DFT results

ordered Ag3In0.5Al0.5 in R-3, Mg(In), 1 of 4 replaced
functional: PBEsol
remark: doubtful
energy of substitution: -0.37 eV

In3Sc2YN6 in P4/mmm, Zr(Y), 1 of 4 replaced
functional: HSE06
energy of substitution: -0.64 eV

In4AlAsSb4 in P1, Ga substituting for In (site 4 of 4), 1 in 12
functional: r2SCAN
energy of substitution: 0.02 eV

ordered Cd0.375Zn0.625O in P3m1, Al(Zn) (site 5 of 5), 1 of 15 replaced
functional: r2SCAN
energy of substitution: -3.51 eV

Al4PtRu in R-3m, Si(Al) (4-fold site), 1 of 16 replaced
functional: mBEEF
energy of substitution: 0.43 eV

rocksalt InTe, Cu(In), 1 of 16 replaced
functional: vdW-DF3-opt2
remark: doubtful
energy of substitution: 0.81 eV

In3AlP3Sb in Pm, Bi substituting for Sb, 1 in 4
functional: BLYP+D3
remark: doubtful: it includes the strain energy of another functional's geometry
energy of substitution: 0.54 eV

ordered RbSbS0.5Se1.5 in P1, I(Se) (site 1 of 3), 1 of 12 replaced
functional: r2SCAN
energy of substitution: 0.16 eV

BaZn3P3 in Pm-3n, Cd substituting for Zn, 1 in 12
functional: LDA
remark: doubtful: it includes the strain energy of another functional's geometry
energy of substitution: 0.64 eV

Zr2NbMo3N6 in P312, Sn substituting for Zr (site 1 of 2), 1 in 6
functional: PET-OMat-S (machine-learned potential)
energy of substitution: 5.59 eV

SnPtMg in P-62m, Ni(Pt) (next to 3 Mg and 6 Sn), 1 of 9 replaced
functional: r2SCAN
energy of substitution: 0.97 eV

Mn3Rb2O4 in P-1, Zn(Mn) (site 2 of 2), 1 of 12 replaced
functional: r2SCAN+rVV10
remark: not the ground state
energy of substitution: 0.30 eV

Co8WNb2Ta in P3m1, Zr(Nb) (next to 12 Co, 1 Nb and 3 W), 1 of 6 replaced
functional: r2SCAN
energy of substitution: -0.11 eV

Al7Ni in Fm-3m, Si(Al) (next to 12 Al), 1 of 28 replaced
functional: PBEsol
energy of substitution: 0.05 eV

rhombohedral CuLaO3, Mo(Cu), 1 of 8 replaced
functional: WC
remark: doubtful: it includes the strain energy of another functional's geometry
energy of substitution: -6.00 eV

Rh3Ti in Pm-3m, Cu(Ti), 1 of 8 replaced
functional: r2SCAN
energy of substitution: 3.16 eV

MgCdZn4O6 in P3, Al substituting for Zn (site 1 of 2), 1 in 12
functional: r2SCAN
energy of substitution: -2.99 eV

Nb8As3P5 in Amm2, O substituting for P (site 4 of 4), 1 in 10
functional: r2SCAN
energy of substitution: -0.24 eV

In5PAs3Sb in C2, Si substituting for As (site 2 of 3), 1 in 9
functional: r2SCAN+SOC
remark: doubtful: it includes the strain energy of another functional's geometry
energy of substitution: 1.73 eV

RuBa3NaO6 in R-3c, Cs(Ba), 1 of 12 replaced
functional: mBEEF
remark: not the ground state; doubtful: it includes the strain energy of another functional's geometry
energy of substitution: 4.24 eV

AgCuCdGeSe4 in I-4, Ga substituting for Cd, 1 in 4
functional: r2SCAN
energy of substitution: 0.71 eV

ordered Ba2.5Sr0.5Mg2 in P4/mmm, Li(Mg) (site 1 of 2), 1 of 16 replaced
functional: PET-OMAD-S (machine-learned potential)
energy of substitution: 0.12 eV

Y3Au2Al3 in P31m, Cd substituting for Au, 1 in 6
functional: r2SCAN
energy of substitution: 1.44 eV

W2Ba3O9 in R-3c, Ga(W), 1 of 4 replaced
functional: PBEsol
energy of substitution: 8.59 eV